PBE+D3(BJ) run on WMoS2Te2 (P-6m2) finished: volume per atom = 21 Å3/atom
r²SCAN run on tantalum tetratelluride (P4/mcc) finished: ν_VRH = 0.243, longitudinal wave velocity of the polycrystalline aggregate = 3.025 km/s, transverse wave speed cT in a polycrystalline solid = 1.762 km/s, Debye temperature from elastic constants = 186.5 K
PBE+D3(BJ) run on ordered W0.25Mo0.75S1.5Se0.5 (P3m1), (0001) in-plane biaxial strain of +4.5% finished: unit-cell parameter a = 3.322 Å, unit cell dimension c = 24.10 Å, density ρ = 5.924 g/cm³, average nearest-neighbor distance = 2.456 Å, shortest S nearest-neighbour distance = 2.431 Å, d_max from S to its first coordination shell = 2.447 Å
r2SCAN0 run on rutile iron(II) fluoride finished: theoretical Eg = 4.7 eV